DFT results

1. amorphous As2Se3, one H2O molecule, at one cell's lowest site, centred 2.77 Å from the nearest atom of the undisturbed glass, closest contact H to Se 2.38 Å, at rest: r2SCAN+rVV10 (remark: a learned potential made the glass) sum of the net Bader charges of the molecule's atoms -0.03 e, length of the molecule's longest bond 0.980 angstrom, maximum atomic displacement of the glass 0.38 angstrom, E_strain (glass) 0.07 eV
2. amorphous TiO2, one H2O molecule, at one cell's bottleneck, in a ring of 7 Ti and 7 O atoms, centred 1.6 Å from the nearest atom of the undisturbed glass, closest contact H to O 1.48 Å, at the transition state: r2SCAN+rVV10 (remark: a learned potential made the glass; bonds of the glass change; for the intact gas, which may also react with the glass; a lower path may be missing) sum of the net Bader charges of the molecule's atoms 0.01 e, length of the molecule's longest bond 1.000 angstrom, maximum atomic displacement of the glass 1.13 angstrom, E_strain (glass) 2.28 eV
3. a-SnO2, one N2 molecule, solute at rest in its lowest-energy site in one amorphous cell, centred 1.88 Å from the nearest atom of the solute-free host, minimum solute–host separation r(N–O) = 2.39 Å: r2SCAN+rVV10 (remark: a learned potential made the glass; for the intact gas, which may also react with the glass) sum of the net Bader charges of the molecule's atoms -0.13 e, molecular bond length 1.111 angstrom, maximum atomic displacement of the glass 0.59 angstrom, E_strain (glass) 0.74 eV